Simulation summary

V10Cr (C2/m) was studied in PBEsol, where its bulk modulus B equals 203 GPa.
CaSn2 (R-3m) was studied in PET-MAD-S 1.6 (machine-learned potential) (remark: without LO-TO splitting), where its highest optical phonon frequency at Γ equals 178 cm^-1.
SnPb2STe2 (C2/c) was studied in r2SCAN (remark: doubtful), where its effective mass of electrons equals 0.15 m_0.
Mn2IrCo2PdGa2 (P-4m2) was studied in PBEsol, where its magnetic moment per atom equals 1.13 μ_B/atom.